Calculated properties

With LC-ωPBE-D3(BJ)/SMD//B3LYP-D4, we obtain for the aqueous cleavage of the Si-H bond of Si(SiH3)(NH2)(OH)-H (a cluster model of silicon with nitrogen) by F⁻ (3 further explicit waters, etchant at 1 mol/L, associative path) (remark: this method missed its lab check) a Gibbs free energy of the reactant complex relative to the separated reactants at 25 °C of 31.3 kJ mol⁻¹, a Gibbs free energy change at 25 °C from the separated reactants to transition state 1 (Si-F bond-forming step) of 74.2 kJ mol⁻¹, a Gibbs free energy at 25 °C of adduct intermediate Int1 referenced to the infinitely separated reactants of 42.9 kJ mol⁻¹, a relative Gibbs energy of TS2 (hydrogen transfer, 25 °C, separated reactants as zero) of 67.1 kJ mol⁻¹, a G_rel of intermediate 2 (adduct, 25 °C, reference: reactants at infinite separation) of 36.2 kJ mol⁻¹ and a Gibbs energy of the third activated complex (Si-O bond forming) minus the summed Gibbs energies of the individual reactants at 25 °C of 71.3 kJ mol⁻¹. Calculations on the aqueous cleavage of the Si-O bond of Si(CH3)3-OSi(CH3)2(OSi(CH3)3) by OH⁻ (3 extra explicit H2O, [etchant] = 1 M, associative pathway) with ωB97M-V/C-PCM//B3LYP-D4 (remark: this method missed its lab check) yield a Gibbs free energy of the reactant complex relative to the separated reactants at 25 °C of 42.3 kJ mol⁻¹, a Gibbs free energy change at 25 °C from the separated reactants to transition state 1 (Si-O bond-forming step) of 77.3 kJ mol⁻¹, a ΔG(INT) vs. separated reactants (adduct, 25 °C) of 72.4 kJ mol⁻¹, a ΔG_TS2 relative to the free reactants (Si-O breaking, T = 25 °C) of 85.7 kJ mol⁻¹ and a Gibbs free energy change from the separated reactants to the product complex at 25 °C of 23.6 kJ mol⁻¹.